DFT results

formula & space group & system & functional & remark & directionally averaged hole effective mass (harmonic mean) [m0] \\
\hline
BaSrTi₂O₆ & P4mm, no. 99 & (001) biaxial strain, ε = +1.5% & GGA-PBEsol & doubtful & 1.162 \\